r²SCAN run on In₄Pd₂Mg [R3̄m, no. 166] (remark: metallic, and in good metals electrons carry most of the heat) finished: Pugh's ductility index (B/G) = 3.32, speed of longitudinal sound waves = 3.52 km s⁻¹, transverse elastic wave velocity vt = 1.63 km s⁻¹, average acoustic velocity = 1.84 km s⁻¹, Debye temperature θD = 193 K, minimum phonon thermal conductivity = 0.47 W/mK
r²SCAN run on TiHfSc₂N₄ [P2/m, no. 10] (remark: metallic, and in good metals electrons carry most of the heat) finished: Pugh's ductility index (B/G) = 1.31, speed of longitudinal sound waves = 8.38 km s⁻¹, transverse elastic wave velocity vt = 5.15 km s⁻¹, average acoustic velocity = 5.68 km s⁻¹, Debye temperature θD = 763 K, minimum phonon thermal conductivity = 2.1 W/mK
r²SCAN run on Ca2InS4 [P-1] finished: Pugh's ductility index (B/G) = 1.69, speed of longitudinal sound waves = 4.62 km s⁻¹, transverse elastic wave velocity vt = 2.66 km s⁻¹, average acoustic velocity = 2.95 km s⁻¹, Debye temperature θD = 306 K, minimum phonon thermal conductivity = 0.67 W/mK
r2SCAN+rVV10 run on Ag₃SF₆ [Cmc2₁, no. 36] (remark: metallic, and in good metals electrons carry most of the heat) finished: Pugh's ductility index (B/G) = 4.70, speed of longitudinal sound waves = 2.84 km s⁻¹, transverse elastic wave velocity vt = 1.16 km s⁻¹, average acoustic velocity = 1.31 km s⁻¹, Debye temperature θD = 160 K, minimum phonon thermal conductivity = 0.48 W/mK
r²SCAN run on MgNb4Ir5 [P4/mmm] (remark: metallic, and in good metals electrons carry most of the heat) finished: Pugh's ductility index (B/G) = 2.43, speed of longitudinal sound waves = 4.99 km s⁻¹, transverse elastic wave velocity vt = 2.57 km s⁻¹, average acoustic velocity = 2.88 km s⁻¹, Debye temperature θD = 343 K, minimum phonon thermal conductivity = 0.90 W/mK
r2SCAN+rVV10 run on La4Bi2SbTe [P2/m] (remark: metallic, and in good metals electrons carry most of the heat) finished: Pugh's ductility index (B/G) = 1.78, speed of longitudinal sound waves = 3.70 km s⁻¹, transverse elastic wave velocity vt = 2.10 km s⁻¹, average acoustic velocity = 2.33 km s⁻¹, Debye temperature θD = 212 K, minimum phonon thermal conductivity = 0.41 W/mK
r²SCAN run on HfMnSi [P-62m] (remark: metallic, and in good metals electrons carry most of the heat) finished: Pugh's ductility index (B/G) = 1.46, speed of longitudinal sound waves = 5.40 km s⁻¹, transverse elastic wave velocity vt = 3.23 km s⁻¹, average acoustic velocity = 3.57 km s⁻¹, Debye temperature θD = 425 K, minimum phonon thermal conductivity = 1.1 W/mK
r²SCAN run on Ba2Fe2Ge2N [C2/m] (remark: metallic, and in good metals electrons carry most of the heat) finished: Pugh's ductility index (B/G) = 1.60, speed of longitudinal sound waves = 3.93 km s⁻¹, transverse elastic wave velocity vt = 2.29 km s⁻¹, average acoustic velocity = 2.54 km s⁻¹, Debye temperature θD = 269 K, minimum phonon thermal conductivity = 0.60 W/mK
r²SCAN run on alpha-niobium dioxide [I4₁/a, no. 88] finished: Pugh's ductility index (B/G) = 2.60, speed of longitudinal sound waves = 7.81 km s⁻¹, transverse elastic wave velocity vt = 3.94 km s⁻¹, average acoustic velocity = 4.41 km s⁻¹, Debye temperature θD = 578 K, minimum phonon thermal conductivity = 1.7 W/mK; vs experiment: longitudinal speed of sound 7.877 km/s (tetragonal, 298 K, Hill average from single-crystal constants, ultrasonic pulse), transverse speed of sound 4.041 km/s (tetragonal, 296 K, Hill average from single-crystal constants, ultrasonic pulse), Debye temperature 597.1 K (tetragonal, 298 K, from elastic constants, Hill average from single-crystal constants, ultrasonic pulse)
r2SCAN+rVV10 run on Y₅PTe₄ [I4/mmm, no. 139] (remark: metallic, and in good metals electrons carry most of the heat) finished: Pugh's ductility index (B/G) = 1.78, speed of longitudinal sound waves = 4.47 km s⁻¹, transverse elastic wave velocity vt = 2.53 km s⁻¹, average acoustic velocity = 2.81 km s⁻¹, Debye temperature θD = 277 K, minimum phonon thermal conductivity = 0.58 W/mK
r²SCAN run on GaZnAu₂Mg [P3m1, no. 156] (remark: metallic, and in good metals electrons carry most of the heat) finished: Pugh's ductility index (B/G) = 2.97, speed of longitudinal sound waves = 3.68 km s⁻¹, transverse elastic wave velocity vt = 1.77 km s⁻¹, average acoustic velocity = 2.00 km s⁻¹, Debye temperature θD = 226 K, minimum phonon thermal conductivity = 0.58 W/mK
r²SCAN run on NbHfO₄ [Cmmm, no. 65] finished: Pugh's ductility index (B/G) = 2.57, speed of longitudinal sound waves = 6.79 km s⁻¹, transverse elastic wave velocity vt = 3.44 km s⁻¹, average acoustic velocity = 3.85 km s⁻¹, Debye temperature θD = 497 K, minimum phonon thermal conductivity = 1.4 W/mK
r2SCAN+rVV10 run on Ba8Ag3Au [R-3m] (remark: metallic, and in good metals electrons carry most of the heat) finished: Pugh's ductility index (B/G) = 2.15, speed of longitudinal sound waves = 2.08 km s⁻¹, transverse elastic wave velocity vt = 1.11 km s⁻¹, average acoustic velocity = 1.24 km s⁻¹, Debye temperature θD = 101 K, minimum phonon thermal conductivity = 0.18 W/mK
r²SCAN run on Ni₂Ba₂Ge₂N [C2/m, no. 12] (remark: metallic, and in good metals electrons carry most of the heat) finished: Pugh's ductility index (B/G) = 2.35, speed of longitudinal sound waves = 3.81 km s⁻¹, transverse elastic wave velocity vt = 1.98 km s⁻¹, average acoustic velocity = 2.22 km s⁻¹, Debye temperature θD = 237 K, minimum phonon thermal conductivity = 0.56 W/mK
r²SCAN run on Al8Ta6O27F [P1] finished: Pugh's ductility index (B/G) = 1.98, speed of longitudinal sound waves = 7.25 km s⁻¹, transverse elastic wave velocity vt = 3.98 km s⁻¹, average acoustic velocity = 4.44 km s⁻¹, Debye temperature θD = 610 K, minimum phonon thermal conductivity = 1.8 W/mK
r²SCAN run on In₄Y₅ [P6₃/mcm, no. 193] (remark: metallic, and in good metals electrons carry most of the heat) finished: Pugh's ductility index (B/G) = 1.71, speed of longitudinal sound waves = 4.17 km s⁻¹, transverse elastic wave velocity vt = 2.39 km s⁻¹, average acoustic velocity = 2.65 km s⁻¹, Debye temperature θD = 261 K, minimum phonon thermal conductivity = 0.54 W/mK